| Formula | Space group | Theory | K0 [GPa] |
|---|---|---|---|
| TaW₄C₅ | #38 | DFT (r2SCAN) | 382 |